tetragonal Sn2Ni2PdRh [P4mm]
functional: DFT (PBEsol)
energy of formation: -0.31 eV/atom